We ran DFT (PBEsol) on Ir2Ni12CuAg (Cmmm) and found that its computed bandgap energy is 0.00 eV.
When Ga4Al3As3Sb4 (R3m) is calculated with SCAN+rVV10, the computed bandgap energy is 0.00 eV.